Q: What does r2SCAN give for Y3Mg7Ru (space group P63/mmc)?
A: The states at the Fermi level is 0.55 per eV per atom.

Task: estimate the r2SCAN result for CaCoSn2 (space group Cmcm).
Answer: quadrupole coupling size (Co) 42.0 MHz, highest NQR line (Co) 8.75 MHz, field gradient Vzz (Sn) 14.9 ×10²¹ V/m² and field gradient's asymmetry (Sn) 0.29

Task: estimate the HSE06 result for Li8AmO6 (space group R-3).
Answer: theoretical least direct gap 2.71 eV

Q: What does r2SCAN+rVV10 give for RbCaNpBr6 (space group P-31c)?
A: The formation energy is -2.05 eV per atom.